## HfNbTi2O8 (Pmmm, no. 47), -3.6% (001) biaxial strain
MACE-MPA-0 (machine-learned potential) results
strain energy: 51.78 meV/atom
mean in-plane stress σ_∥ (positive = tensile): -21.48 GPa